DFT results

Q: What does ωB97M-V/SMD//B3LYP-D4 with 12 explicit outer waters give for aqueous-phase [SnF(H<sub>2</sub>O)<sub>5</sub>]3+ (octahedral, singlet)?
A: The total intrinsic atomic orbital charge on the outer waters is 1.19 e.

Task: estimate the a mean-field microkinetic model on optB88-vdW//rev-vdW-DF2 (worse than guessing on published processes) result for the Ir(acac)(CO)<sub>2</sub>/N<sub>2</sub>H<sub>4</sub> thermal ALD process for Ir on Ir(211) (doses: 10 Pa for 2 s then 100 Pa for 10 s, with 5 s purges, acac: acetylacetonate) (remark: this model missed its lab check; every site acts as a step edge in the model; the precursor already loosens a ligand as it lands; the model has no sink for the precursor's carbon, so any that stays limits growth; self-limited growth, with solid C favoured).
Answer: net Ir growth per cycle (200 °C) 1.1 atoms/nm²

Q: What does RPBE on r2SCAN geometries give for In_Ru at the (0001) I1 stacking fault in elemental ruthenium (Ru) (P6<sub>3</sub>/mmc) (remark: not checked against measurements; the reference site may not be converged)?
A: The segregation energy (on the site nearest the fault plane, negative if bound) is -0.518 eV.

Task: estimate the LAK ΔSCF on r2SCAN geometries result for an O atom (neighbours Ga at 1.89 Å (which has 4 O), Zn at 2.17 Å (4 O), In at 2.18 Å (5 O), In at 2.32 Å (5 O); 2.42 Å from the defect) at an O vacancy (charge +2; the missing O was bonded to 2 In, 1 Ga and 1 Zn; nearest metals Zn at 1.9 Å, In at 2.3 Å, In at 2.5 Å, Ga at 2.5 Å and Ga at 3.6 Å) in amorphous 10:1:1 indium-gallium-zinc oxide (remark: not checked against measurements; a learned potential made the glass; without the cell's charged background, about 0.2 eV higher per unit of positive charge).
Answer: core-level O 1s binding-energy shift (relative to its element's mean in the defect-free film) 0.70 eV